Computed values

Task: estimate the LDA result for a neutral Xe interstitial in SrPtTeO6 (P312) (27-atom cell, from the pure elements) (remark: doubtful: it includes the strain energy of another functional's geometry).
Answer: energy of formation 4.53 eV

Q: What does SevenNet-0 (machine-learned potential) give for a neutral Sc vacancy in Sc2Co3Si (P63/mmc) (36-atom cell, from the pure elements)?
A: The energy of formation is 2.47 eV.